DFT results

ferroelectric o-phase (Pca21) Hf0.5Zr0.5O2 (001) layer between two grounded Ti-terminated TiN (111) contacts, 8 cation planes thick, ordered alloy, rock-salt TiN strained to fit the film, abrupt single-domain model, polarization counted from cubic fluorite, with Ti in place of all the outermost cations at its top interface, polarized away from the top interface / RPBE on r2SCAN+rVV10 geometries (remark: not checked against measurements; the film became distorted at an interface) / out-of-plane electric field in the film (negative when opposite to the polarization) -4.4 MV/cm
H adsorbed on clean Ge(100)-p(2×2) with tilted dimers, 12.5 atoms/nm², lateral cell area of 1.28 nm² / r2SCAN+rVV10 (remark: a rebuilt layer, which a real surface needn't reach) / pre-modification mean Bader charge of surface Ge that becomes bonded to 1 added H 0.01 e / final-state mean Bader charge of surface germanium bonded to 1 added H 0.30 e / starting mean length of the surviving Ge–Ge back bonds at surface Ge to which 1 added H will be bonded 2.483 Å / avg. Ge-Ge back bond length, modified surface, intact bonds, surface Ge with 1 added H 2.446 Å
gas-phase dissociation AlH(NMe3) → Al(NMe3) + H / r2SCAN-D4//ωB97X-D3(BJ) (remark: not checked against measurements) / BDE(0 K) 2.99 eV
magnesium- and tin-codoped wurtzite AlN, with 8.33% and 8.33% of cation sites occupied, respectively, fully relaxed, single Al40Mg4Sn4N48 SQS / DFT-HSE06 / clamped static relative permittivity perpendicular to the c axis 8.13 / static dielectric constant along c at fixed strain 9.84
orthorhombic WTe2, relaxed using the r2SCAN functional, a the shortest axis and c the longest / LAK + Boltzmann transport with a constant mean free path (remark: the same calculation in r2SCAN missed its lab check; without dispersion, so weakly bound layers or chains may lie too far apart; its Fermi surface is small, so slight doping could change this greatly; so anisotropic that a polycrystal's value can lie far from the mean) / 295 K ordinary Hall coeff. (low field, B along a, − for electrons, + for holes) -4.29 ×10⁻¹⁰ m³/C / low-field ordinary Hall constant at 295 K for a field applied along the b direction (positive if hole-like) -84.4 ×10⁻¹⁰ m³/C / 295 K low-field ordinary Hall coefficient (B along c, electrons negative, holes positive) -54.2 ×10⁻¹⁰ m³/C / direction-averaged ordinary low-field Hall coefficient R_H at 295 K (negative for electrons) -47.6 ×10⁻¹⁰ m³/C
polar orthorhombic (Pca21) ZrO2 with Gd on 3.12% of the cation sites, Ga on 3.12% of the cation sites and compensating vacancies on 1.56% of the O sites, stress-free, one quasi-random Zr30GdGaO63 cell, uniform polarization reversal with the polar and spacer layers swapping roles / r2SCAN+rVV10 / mean anion–cation relative displacement 0.516 Å / effective anion charge averaged over the switching path -1.98 e
a-SiO2 (4.1 OH/nm²), full inhibitor layer of isopropanol (bound by iPrOH → C3H7O* + H*, opening a bond of the surface), supercell area 1.45 nm², surface density 1.4 molecules per nm² / r2SCAN+rVV10 (remark: one more molecule would fit; one patch of a glass that a learned potential made; sensitive to the site; the slab has a lower form; this layer may not form) / mean oxygen-silicon bond length to the surface 1.61 Å / mean fragment charge (Bader) for the largest adsorbed piece of a molecule -0.80 e / supercell dipole moment change from the uninhibited surface, positive when the positive end points to the vacuum 0.14 e Å
sinoite (Si2N2O), vacant Si site (Vac(Si)), charge +1, spin 1/2, about C1 symmetry, nucleus: N with 3 Si at 1.72 to 1.74 Å, 2.48 Å from the atom with the most spin / r2SCAN on HSE06 geometries (remark: the state is in doubt) / e²Qq/h (¹⁴N) -0.86 MHz / ∫(ρ↑ − ρ↓) dV over the atom's Voronoi cell 0.221 electrons
amorphous phase of InGaZnO4 (270 K/ps quench), O atom (bonded to 2 In, 1 Ga and 1 Zn; 1.67 Å from the defect) at interstitial H (charge +1; as a hydroxyl; nearest metals Ga at 2.5 Å, Ga at 2.6 Å, Ga at 2.7 Å, In at 2.8 Å and Zn at 2.8 Å) / DFT-r2SCAN (remark: such values missed their lab check; a learned potential made the glass) / NQCC C_Q for ¹⁷O -4.04 MHz / EFG asymmetry parameter η 0.28
Sc/Si-terminated ScSi(010) surface with a layer of adsorbed CH3C (lattice parameters c < a < b), simulation cell of 1.16 nm² in the surface plane / optB88-vdW//rev-vdW-DF2 (remark: not checked against measurements) / average formation energy per adsorbate at a coverage of 6.0 nm⁻², relative to gas-phase CH4 and H2 1.91 eV / average formation energy per adsorbate at a coverage of 6.9 nm⁻², relative to gas-phase CH4 and H2 1.96 eV / average formation energy per adsorbate at a coverage of 7.7 nm⁻², relative to gas-phase CH4 and H2 2.05 eV / average formation energy per adsorbate at a coverage of 8.6 nm⁻², relative to gas-phase CH4 and H2 2.15 eV
O vacancy with added H near the amorphous HfO2/amorphous InGaZnO4 interface, 0.0 Å into the a-HfO2 from interface 1 / DFT-r2SCAN (remark: one site in one model; includes a wider rearrangement of the stack; not checked against measurements) / H binding energy at fixed charge state q = +1 (free-atom reference, positive = bound) 4.87 eV
β-Ga2O3 (C2/m) with Sn on 4.17% of the Ga sites (1.6×10²¹ cm⁻³), periodic array of neutral dopants, site beside 6 O, at the undoped r2SCAN lattice, site symmetry m, no spin-orbit coupling / TASK on r2SCAN geometries (remark: not checked against measurements) / free-electron count per dopant 1
In-Zn-O in the amorphous phase (In:Zn at. ratio 2:1), In atom (bonded to 6 O at 2.07 to 2.27 Å), no defects, quench #2 / LAK on r2SCAN geometries (remark: such values missed their lab check, which had only other elements; a learned potential made the glass) / C_Q(¹¹⁵In) -169 MHz
amorphous oxide with a metal composition of In:Ga:Zn = 3:2:1, In atom (bonded to 6 O at 2.11 to 2.44 Å), no defects, quench #1 / LAK on r2SCAN geometries (remark: such values missed their lab check, which had only other elements; a learned potential made the glass) / C_Q(¹¹⁵In) -214 MHz
monoclinic ZrO2, vacant Zr site (Vac(Zr)), charge -1, spin 1/2, about C1 symmetry, nucleus: Zr with 7 O at 1.92 to 2.75 Å, 2.75 Å from the atom with the most spin / DFT-HSE06 (remark: the state is in doubt; the isotropic part is numerically unsure by about 3 MHz; the isotropic part lacks core polarization) / smallest-magnitude principal value of the ⁹¹Zr hyperfine tensor 2.13 MHz / intermediate-magnitude principal value of the ⁹¹Zr hyperfine tensor 2.29 MHz / ⁹¹Zr principal hyperfine coupling constant of largest magnitude 2.48 MHz
V_Ga at a (21-30) 180° domain wall in wurtzite GaN, an IDB* broken by a kink at every 2.5 cells, which steps forward by shifting these kinks along, carrying one defect of charge -3 on every 87 Å² of wall / HSE06 on r2SCAN+rVV10 geometries (remark: not checked against measurements) / E_b of the pristine domain wall (same wall area) 1.137 eV